Calculated properties

When C8H26Al2N4 in P-1, #2 is calculated with rVV10 (remark: doubtful: the cell isn't fully relaxed), the directionally averaged hole effective mass (harmonic mean) is 3.117 m₀. We ran LDA on CdZn3SSe3 in Cm, #8 and found that its directionally averaged hole effective mass (harmonic mean) is 0.240 m₀. When AlO in Imm2, #44 (-1% isotropic strain within the (010) plane) is calculated with r²SCAN, the directionally averaged hole effective mass (harmonic mean) is 1.329 m₀, the E_strain is 2.519 meV/atom and the mean in-plane stress σ_∥ (positive = tensile) is -2.670 GPa. We ran r²SCAN on Mg2NbN3 in Cmce, #64 and found that its directionally averaged hole effective mass (harmonic mean) is 1.404 m₀. When SbCl5 in P6_3/mmc, #194 is calculated with rev-vdW-DF2 (remark: doubtful), the directionally averaged hole effective mass (harmonic mean) is 3.849 m₀. We ran r²SCAN on Ag2Al2S3Te in C2 (+0.8% uniaxial strain along [001]) (remark: doubtful) and found that its directionally averaged hole effective mass (harmonic mean) is 1.258 m₀. We ran r²SCAN on YCu2BiO2Se2 in Cmm2, #35 (Cmm2 configuration) (remark: doubtful) and found that its directionally averaged hole effective mass (harmonic mean) is 1.138 m₀. When Sr6SnO8 in Fm-3m, #225 is calculated with r²SCAN, the directionally averaged hole effective mass (harmonic mean) is 1.306 m₀, the modulus of rigidity (Hill average) is 55.66 GPa, the modulus of elasticity (Hill average) is 139.1 GPa, the single-crystal elastic constant C11 is 176.0 GPa and the single-crystal elastic constant C12 is 50.89 GPa. When ScInS2 in P6_3/mmc, #194 (+1% isotropic strain within the (10-10) plane) is calculated with r²SCAN+rVV10+SOC, the directionally averaged hole effective mass (harmonic mean) is 0.295 m₀, the E_strain is 1.605 meV/atom and the mean in-plane stress σ_∥ (positive = tensile) is 1.144 GPa. When PbNi2F6 in P-31m, #162 is calculated with MS-PBEl, the directionally averaged hole effective mass (harmonic mean) is 2.237 m₀ and the largest local magnetic moment (spin contribution) is 1.752 μ_B. We ran r²SCAN on Al4PAsSb2 in I-42m, #121 and found that its directionally averaged hole effective mass (harmonic mean) is 0.259 m₀. When CAtN in R3m, #160 is calculated with r²SCAN+D3(BJ) (remark: doubtful), the directionally averaged hole effective mass (harmonic mean) is 1.268 m₀.